| Crystal | Space group | System | Functional | 50% quantile of the κL-weighted phonon frequency distribution for a 100 nm grain size [1/cm] | 90% quantile of the κL-weighted phonon frequency distribution for a 100 nm grain size [1/cm] |
|---|---|---|---|---|---|
| Li2PdP2O7 | Imma | absolute temperature 300 K | r²SCAN | 65 | 224 |